| compound | space group | case | theory | remark | result |
|---|---|---|---|---|---|
| Nb4Cr4CN3 | Amm2 | Cl substituting for N (site 2 of 2), 1 in 6 | DFT-r2SCAN | - | ΔE_sub 4.62 eV |
| Au3Ag2In | Pmmn | (100) face, 9.6-Å-thick slab | PET-MAD-S 1.6 (machine-learned potential) | - | γ_surf 0.76 J/m2 |
| Sr2PdIn2 | - | film with its surfaces parallel to the (001) planes, about 11 Å thick, orientation given in the ordered crystal's axes, with aluminum in place of the outermost indium | DFT-HSE06 | - | DOS near EF (about ±0.2 eV) 0.526 states/eV per atom |
| LaPt3Al2 | Cmcm | neutral La_i, supercell of 24 atoms | revTPSS | - | DOS near EF (about ±0.4 eV) 0.450 states/eV per atom |
| Zr6VGa2 | P-62m | - | MACE-MPA-0 (machine-learned potential) | - | elastic modulus C44 53.60 GPa; Poisson's ratio (Voigt–Reuss–Hill average) 0.334; polycrystalline longitudinal sound velocity 4.475 km/s; isotropic aggregate VS 2.233 km/s; Debye temperature ΘD from the average sound velocity 273.5 K |
| WMo3Se5Te3 | Pm | - | vdW-DF2 | - | computed largest energy gap near the Fermi level 0.701 eV; computed HOMO-LUMO energy gap ΔEHL 0.701 eV |
| NbMo3Co4Si4 | Pm | - | DFT-HSE06 | - | average volume per atom 12.4 A^3/atom |
| SbGaS2Te | Cc | - | DFT-HSE06 | doubtful | average electron effective mass 0.63 m₀ |
| In2Al4As3Sb3 | P1 | P_As (next to 3 Al and 1 In), 1 in every 6 substituted | mBEEF | doubtful: it includes the strain energy of another functional's geometry | ΔE_sub 0.08 eV |
| Ba2SeH2 | P-3m1 | (10-11) face, 13.9-Å-thick slab | DFT-HSE06 | - | ionization energy 3.43 eV |
| V2MoFe | Fm-3m | Mn substituting for Fe, 1 in 8 | SevenNet-0 (machine-learned potential) | - | ΔE_sub -0.26 eV |
| FePd4Ni7 | P2/m | - | DFT-PBEsol | - | average volume per atom 12.0 A^3/atom |
| Ti2V2CN3 | R-3m | - | DFT-PBEsol | - | K0 312 GPa |
| L12 PdCu3 | Pm-3m | (311) face, 6.6-Å-thick slab | HISS | doubtful | DOS near EF (about ±0.2 eV) 0.242 states/eV per atom |
| Ag3Cu7 | P4mm | (110) face, 3.9-Å-thick slab | r2SCAN+SOC | - | work function φ 4.63 eV |
| Al2PAs | I-42d | (110) surface, 5.9 Å film | DFT-PBEsol | - | ionization energy 5.48 eV |
| Hf2TiSnS8 | P3m1 | neutral Va_S (site 4 of 8), supercell of 36 atoms | HSE06+D3(BJ) | - | computed HOMO-LUMO energy gap ΔEHL 0.324 eV; total magnetization of the cell 2 Bohr magnetons; largest atomic spin magnetic moment 0.548 Bohr magnetons |
| YIn6 | P4/nbm | (100) face, 9.8-Å-thick slab | DFT (LDA) | - | DOS near EF (about ±0.2 eV) 0.560 states/eV per atom |
| Co5InAl4 | P4/mmm | (101) face, 5.6-Å-thick slab | DFT-PBEsol | - | DOS near EF (about ±0.2 eV) 0.926 states/eV per atom; spin polarization ratio near the Fermi energy -42.41 %; largest atomic spin magnetic moment 1.458 Bohr magnetons |
| Sn2SiGe2 | C2/m | - | PET-OMAD-S (machine-learned potential) | - | average volume per atom 21.6 A^3/atom |
| Nb4TaIr11 | P4/mmm | middle pair | r2SCAN+SOC | doubtful: it includes the strain energy of another functional's geometry | defect–defect interaction energy (negative if attractive) -0.287 eV |
| LiSnAs | R-3m | (10-11) face, 14.4-Å-thick slab | DFT-HSE06 | - | computed Eg (direct) 0.967 eV |
| Y2ZnGeN4 | Pm | C substituting for N (next to 2 Ge), 1 in 16 | DFT-HSE06 | - | computed largest energy gap near the Fermi level 1.871 eV; computed HOMO-LUMO energy gap ΔEHL 1.871 eV; total magnetization of the cell 1 Bohr magnetons; largest atomic spin magnetic moment 0.372 Bohr magnetons |
| YRhZn3Cd | R3m | - | DFT-r2SCAN | - | modulus of rigidity (Hill average) 54.54 GPa; VRH Young's modulus 138.2 GPa; largest normal-mode wavenumber at the simulation cell's Brillouin-zone center 283.6 cm-1; alloy formation enthalpy from the F-43m parent compounds YRhZn4 and YRhCd4 31.98 meV atom⁻¹; Poisson's ratio (Voigt–Reuss–Hill average) 0.267; polycrystalline longitudinal sound velocity 4.556 km/s |